DFT results

monoclinic Al2 Cs3 Sb3 (space group P2_1/m), gadolinium-on-cesium substitution, crystallographic site 2e at (0.96, 0.25, 0.6), synthesis conditions most favoring the defect
functional: r2SCAN+rVV10 with HSE06 band edges
E_form at the VBM (q = +2): 0.61 eV

monoclinic Ge4 Ir1 Ni3 (space group Pm)
functional: DFT (r2SCAN)
Vzz at the Ir nucleus: 12.8 ×10²¹ V/m²
η of the EFG at Ir: 0.45
Ir quadrupolar coupling constant CQ (absolute value): 252 MHz
Ir NQR frequency ν_NQR (highest line): 130 MHz

a-Mg0.5Sr0.5O0.61N0.26 on GaN
functional: DFT (r2SCAN)
remark: a learned potential made the glass
insulator ε∞: 4.019

tetragonal Al1 B1 Cu2 Se4 (space group I-4), electron carriers
functional: HSE06 + spin-orbit coupling
maximum power factor divided by relaxation time at 300 K: 15 ×10¹⁰ W/(m K² s)
maximum power factor divided by relaxation time at 600 K: 45 ×10¹⁰ W/(m K² s)
maximum power factor divided by relaxation time at 900 K: 76 ×10¹⁰ W/(m K² s)

tetragonal O7 Pb3 Ti2 (space group I4/mmm), electron carriers
functional: HSE06 + spin-orbit coupling
thermoelectric power at 900 K and a carrier density of 1e+18 cm⁻³: -690 μV/K
thermoelectric power at 900 K and a carrier density of 1e+19 cm⁻³: -492 μV/K
thermoelectric power at 900 K and a carrier density of 1e+20 cm⁻³: -296 μV/K
thermoelectric power at 900 K and a carrier density of 1e+21 cm⁻³: -133 μV/K

CeMoF6 (space group P312)
functional: r2SCAN+U
E_VBM − E_VBM(opposite spin): 4.56 eV
energy of the other spin channel's band edge above the conduction band minimum: 0.81 eV

orthorhombic Ga1 O3 V1 (space group Cmcm)
functional: DFT (r2SCAN)
Néel point: 15 K
TMF: 237 K
paramagnetic Curie temperature θp: -215 K

HfMo2O8 (space group P-31c), Mo on Hf's site, site 2b at 0 0 0
functional: r2SCAN+rVV10 with HSE06 band edges
ZPL energy for hole capture by the +1 charge state: 2.35 eV
reorganization energy for hole capture by the q = +1 defect: 0.56 eV
average phonon energy ⟨ħω⟩ for hole trapping at a defect of charge +1: 114 meV
photoluminescence peak energy for radiative recombination of a valence-band hole with the defect in charge state +1: 1.79 eV
emission linewidth at 300 K for hole capture by the +1 charge state: 0.60 eV

rhombohedral Al4 As4 Cd1 Se1 (space group R3m)
functional: DFT (r2SCAN)
Cd RMS displacement per axis at 0 K: 0.046 angstrom
Al RMS displacement per axis at 0 K: 0.052 angstrom
As RMS displacement per axis at 0 K: 0.042 angstrom
Se RMS displacement per axis at 0 K: 0.044 angstrom

orthorhombic Cr1 Fe1 Ru2 (space group Amm2)
functional: r2SCAN + spin-orbit coupling
Cr orbital moment for magnetization along [0 1 −0.13]: 0.006 Bohr magnetons
Fe orbital moment for magnetization along [0 1 −0.13]: 0.065 Bohr magnetons
orbital contribution to the Cr magnetic moment with spins oriented along the a axis: -0.001 Bohr magnetons
orbital contribution to the Fe magnetic moment with spins oriented along the a axis: 0.064 Bohr magnetons

Ag6Au2In (space group C2/c), 197Au Mössbauer spectrum
functional: DFT (r2SCAN)
Au Mössbauer ΔEQ: -0.13 mm/s
Vzz at the Au nucleus: -1.27 ×10²¹ V/m²
η of the EFG at Au: 0.15

orthorhombic O3 W1 (space group Pbcm), vacancy on the tungsten sublattice, under the most favorable growth conditions for the defect
functional: r2SCAN with HSE06 band edges
remark: The perfect crystal gains by a distortion that a defect or a carrier set off in the larger supercell, so it is probably unstable at 0 K, and these numbers are for the undistorted form
E_form at the VBM (q = +2): 4.63 eV
E_form at the VBM (q = +1): 6.28 eV
E_form at the VBM (q = -1): 9.24 eV
E_form at the VBM (q = -2): 10.79 eV

orthorhombic Fe5 Ir1 (space group Cmmm)
functional: r2SCAN + spin-orbit coupling
Ir orbital moment for magnetization along the b axis: 0.058 Bohr magnetons
orbital contribution to the Ir magnetic moment with spins oriented along the a axis: 0.073 Bohr magnetons

monoclinic Ag2 Au2 Mg3 (space group C2/m), 197Au Mössbauer parameters
functional: DFT (r2SCAN)
Au Mössbauer ΔEQ: -0.53 mm/s
Vzz at the Au nucleus: -4.96 ×10²¹ V/m²
η of the EFG at Au: 0.20

BiTiSbO6 (space group P-31c), at 300 K
functional: DFT (r2SCAN)
a-axis κph within one 100 nm crystallite: 2.0 W/(m K)
lattice thermal conductivity κL of an individual 100 nm crystallite along the b axis: 2.0 W/(m K)
κL along c in a single 100 nm grain: 1.8 W/(m K)

tetragonal Ir1 Pd1 Pt2 (space group P4/mmm)
functional: DFT (r2SCAN)
Curie temperature: 90 K
TMF: 108 K
paramagnetic Curie temperature θp: 108 K
bandwidth of spin-wave excitations: 115 meV
spin wave stiffness D: 351 meV Å²
exchange stiffness coefficient: 2.0 pJ/m